Simulation summary

tetragonal MnGa2S4 (#111) by r2SCAN → n(Mn 3d) per atom summed over filled states 5.3, DOS-weighted average of E − E_VBM over occupied Mn 3d states -2.58 eV, n(Ga 4s) per atom summed over filled states 1.0, DOS-weighted average of E − E_VBM over occupied Ga 4s states -7.95 eV, n(Ga 4p) per atom summed over filled states 1.7, n(S 3p) per atom summed over filled states 4.7